Ba4Sr2Ca3 [P-1] by r2SCAN => Ba 5p PDOS per atom integrated over occupied states 6.0, barium 5p band centre (filled states only, valence band top at zero) -14.56 eV
InAm2SbO7 [Imma] by r2SCAN => Sb–O nearest-neighbor distance 1.98 angstrom, In–O nearest-neighbor distance 2.15 angstrom, Am–O nearest-neighbor distance 2.26 angstrom
Na2NiVF7 [Imma] by r2SCAN+U => splitting between the top valence band and the next same-spin band 0.00 eV, energy offset to the valence-band maximum of the other spin channel 1.23 eV
Mo2NiRh [Pmmn] by r2SCAN => modulus of rigidity 121 GPa, Young's modulus 317 GPa, ν 0.31, density ρ 10.7 g/cc, bulk modulus (K) 272 GPa, universal elastic anisotropy (AU) 0.35